Calculated properties

Crystal, Space group, Case, Method, Remark, Result
Al(iPr-amd) adsorbed on Al/Cu-terminated η2-CuAl(001) (axes b < c < a), -, "iPr-amd: N,N'-diisopropylacetamidinate", optB88-vdW//rev-vdW-DF2, the same calculation in rev-vdW-DF2 missed its lab check, "formation energy referenced to solid Al and gas-phase CH4, NH3 and H2 4.77 eV"
MgO, -, "Li_{Mg}–N_{O} pair, most favourable atomic arrangement for each defect charge", r²SCAN, the supercell may bias an open shell's anisotropy; not checked against measurements, "lower bound over defect orientations of the formation energy change per unit tensile biaxial strain in the (001) plane, charge -1, Fermi level at VBM -53 meV/%; max. slope of formation energy vs. (001) biaxial tensile strain across orientational variants of the defect, q = -1, E_F = VBM -42 meV/%; strain derivative of the defect formation energy for uniaxial stress along [110] (tensile strain positive), charge state -1, E_F at the VBM, minimum over defect orientations -25 meV/%; max. dE_f/dε over orientations (uniaxial stress ∥ [110], tensile ε > 0, q = -1, E_F = E_VBM) -20 meV/%"
oxygen vacancy with 2 incorporated hydrogen atoms near the interface of amorphous Al2O3 on amorphous SiO2, -, 0.5 Å into the a-SiO2 from interface 1, HISS, one site in one model; a lower state of another sort isn't counted; includes a wider rearrangement of the stack; not checked against measurements, total detachment energy of 2 H to free atoms at unchanged charge state +2 6.40 eV
wurtzite Ga0.67Sc0.33N(0001) film sandwiched between two Rh(111) electrodes under short-circuit boundary conditions, -, "8 cation layers, ordered zigzag chains of the minority cation, mismatch taken up by straining the fcc Rh, abrupt interfaces, no domain walls", RPBE on r²SCAN+rVV10 geometries, the same calculation in HSE06 missed its lab check, electron Schottky barrier height with polarization pointing away from the interface 1.70 eV; E_C − E_F at the interface that the polarisation points towards 1.98 eV; p-type Schottky barrier with polarisation pointing away from the interface 1.49 eV; hole SBH at the interface on the head side of the polarization vector 1.21 eV
HfSiO4, I4_1/amd, "Al_{Si}–V_{O} pair, charge +1, atom: Hf with 7 O at 2.00 to 2.26 Å, 2.3 Å from the defect", PBEsol ΔSCF on r²SCAN geometries, "such values missed their lab check, which had only other elements; the frozen core may make Hf's shifts 10 to 20% too large", Hf 4f XPS chemical shift relative to the defect-free host 0.58 eV
Mn_2/F-TiN(111) (full F layer on the next N sites), -, "most stable configuration found, no reaction with the surface", GGA-PBEsol, the same calculation in r2SCAN+rVV10 missed its lab check; its magnetic state differs between methods; an idealized termination, binding energy per atom relative to isolated adatoms (positive = bound) 0.63 eV; detachment energy of one atom to an isolated adatom 1.26 eV; average energy per atom needed to remove all atoms of the cluster from the surface to vacuum as free atoms 0.74 eV
attack of aqueous HF on Si(SiH3)3–H (molecular model of Si) with Si–H bond rupture, -, "adduct-free direct alternative to the lowest reaction path identified, at 1 M etchant with 4 more explicit waters", PBE0-D3(BJ)/SMD//B3LYP-D4, this method missed its lab check, Gibbs free energy barrier at 25 °C (largest rise from the reactants or any preceding minimum) 97.9 kJ mol⁻¹
"AlN(0001), with OH on three in four of the top Al atoms and H2O on the rest", -, "Cl atom (bonded to B; accepting 2 H bonds from O; one of 3 alike) of intact adsorbed BCl3, coverage 1.00 per nm²", PBEsol ΔSCF on r²SCAN+rVV10 geometries, "not checked against measurements; the slab has an unscreened polarization field; the surface is metastable, as it has a lower form; a bond of the surface opens", Cl 2p3/2 binding energy minus that of Cl bonded to B in gaseous BCl3 -2.96 eV
"fully dehydroxylated, siloxane-bridged α-quartz SiO2(0001) following uptake of 3.5 HCl/nm² on the clean surface", -, "reaction HCl(g) → HCl(surface, split or whole), simulation cell with a 1.44 nm² cross-section parallel to the surface", r²SCAN+rVV10, "not checked against measurements; a rebuilt layer, which a real surface needn't reach", mean ΔE_rxn from 2.8 nm⁻² up to this coverage -0.75 eV
2H-MoS2, P6_3/mmc, "Ti_{Mo}–H_{i} pair, 2H polytype, at the measured lattice, charge -1, Cs symmetry, local vibrational mode: the 2nd highest of 3, a bend or wag of H across its bond to S", r²SCAN, the structure may be metastable in r2SCAN, harmonic frequency shift Δω for ³⁴S substituting for one ³²S at a distance of 1.35 Å from the defect's hydrogen -3.0 cm-1
gas-phase proton-transfer reaction Ni(CH2CHCH2)2 + PH3 → Ni(CH2CHCH2)(PH2) + CH3CHCH2, -, -, PBE0-D3(BJ)//ωB97X-D3(BJ), the same calculation in ωB97M-V missed its lab check on activation energies, H(TS) − H(separated reactants) at 298 K on the singlet (S = 0) surface 78.0 kJ mol⁻¹
Ga-for-Ni substitution in amorphous Ni50Ta50, -, avg. over sites, r²SCAN, this method missed its lab check; a learned potential made the glass; only 2 sites gave a value; sites were chosen for an easy hop of the host's atom, vacancy-hop activation energy relative to Ni self-diffusion (migration barrier difference minus binding energy) 0.01 eV